Simulation summary

At the HSEsol level, FeMn4Ge3 (P4/mmm) (remark: doubtful) shows an average volume per atom of 16 Å3/atom.
At the DFT-r2SCAN level, Pd2Sc3Mg (P4/mmm) shows an a of 3.375 Å, a c lattice constant of 10.29 Å, a mass per unit volume of 5.272 g/cm3 and a mean NN distance of 2.889 Å.
According to r²SCAN+D3(BJ), AlMg2NaS4 (I-42m) ((100) plane strained biaxially by -1.2%) has a softest optical mode frequency at q = 0 (negative if unstable) of 114.3 cm-1, an average electronic part of the relative permittivity of 3.779 and a directionally averaged long-wavelength refractive index of 1.944.
At the HISS level, GaPt2TiSr (I-4m2) ((001) plane strained biaxially by -1.5%) shows an average volume per atom of 20 Å3/atom.
At the TM level, strontiofluorite (SrF2) (initial structure: Pnma) (remark: doubtful: a label or description may not fit the structure that was computed) shows a computed energy band gap of 6.5 eV.
At the DFT-PBEsol level, In3Pd2 (P-3m1) ((0001) plane strained biaxially by -2.4%, remaining dimensions unchanged) shows a DOS near E_F (about ±0.2 eV) of 0.271 states/eV per atom.
According to DFT-PBEsol, CaHg4S3Te2 (R3m) (remark: without LO-TO splitting) has a highest Γ-point phonon frequency of 273 cm-1.
According to DFT-r2SCAN, Ag2ZnGeTe4 (I-42m) (remark: without LO-TO splitting) has a highest Γ-point phonon frequency of 221 cm-1.